Compound  Symmetry  System  Theory  Remark  Average electron effective mass [m_e]
Ba4TeSe3  No. 221  -  GGA-PBE  -  0.40
silicon diselenide  No. 122  -  GGA-PBEsol  -  0.51
ScGaAlBP4  No. 1  SL with (m, n) = (2, 2)  GGA-PBE  -  0.44
Li3PSe4  I-42m  -  GGA-PBE  -  1.08
sodium bismuth selenide NaBiSe2  No. 156  -  r²SCAN  doubtful  0.53
HfZrGeSiO8  No. 3  SL with (m, n) = (2, 2)  GGA-PBEsol  doubtful  2.38
SnPtSe2S2  No. 11  SL with (m, n) = (2, 2)  rev-vdW-DF2  -  0.38
KLaHfTiO6  No. 25  SL with (m, n) = (2, 2)  GGA-PBEsol  -  1.05
B4AsPSb2  No. 160  SL with (m, n) = (2, 2)  GGA-PBEsol  -  0.32
Li3PSe2S2  Fmm2  1 + 1 superlattice  GGA-PBE  doubtful  1.09
Li2Zn3Te4  P-43m  -  LDA  -  0.11
SnSiC2  No. 186  -  GGA-PBEsol  -  0.31